{"formula": "orthorhombic BaSrZrSnO6", "sg": "Pmmm", "xc": "GGA-PBEsol", "ΔH_f [eV per atom]": -2.86}
{"formula": "Mg2SnGeO6", "sg": "R3", "xc": "vdW-DF-C09", "remark": "doubtful: it includes the strain energy of another functional's geometry", "ΔH_f [eV per atom]": -2.37}
{"formula": "tetragonal WNbCN", "sg": "P4/mmm", "xc": "DFT-LDA", "ΔH_f [eV per atom]": -0.47}
{"formula": "SnBiSbSe4", "sg": "R3m", "xc": "rev-vdW-DF2", "ΔH_f [eV per atom]": -0.35}
{"formula": "rock-salt indium mononitride", "sg": "Fm-3m", "xc": "PET-MAD-S 1.6 (machine-learned potential)", "ΔH_f [eV per atom]": 0.04, "experiment": "InN (P63mc): formation enthalpy = -4.8 kcal/mol, or -0.104 eV/atom (298 K)"}
{"formula": "rhombohedral ordered Sn0.1Ge0.9", "sg": "R3m", "xc": "WC", "ΔH_f [eV per atom]": 0.02}
{"formula": "monoclinic InGa2AlO6", "sg": "Cm", "xc": "PBEsol+D3(BJ)", "remark": "doubtful: it includes the strain energy of another functional's geometry", "ΔH_f [eV per atom]": -2.16}
{"formula": "tetragonal LaFe9Ge4", "sg": "I4/mcm", "xc": "GGA-PBE", "ΔH_f [eV per atom]": -0.21}